1. 3C-SiC (F-43m) with Pb on 3.12% of the C sites (1.5×10²¹ cm⁻³), periodic array of neutral dopants, at the undoped r2SCAN lattice, no spin-orbit coupling: HSE06 on r²SCAN geometries (remark: not checked against measurements; the valence band edge is ill-defined) calculated mean energy of the lowest Pb p level in the gap (above the valence band edge) 0.56 eV, calculated bottom of the lowest Pb p level in the gap (above the valence band edge) 0.56 eV, calculated top of the lowest Pb p level in the gap (above the valence band edge) 0.56 eV, filling of the lowest Pb p level in the gap 100 %, share on Pb of the lowest Pb p level in the gap 34 %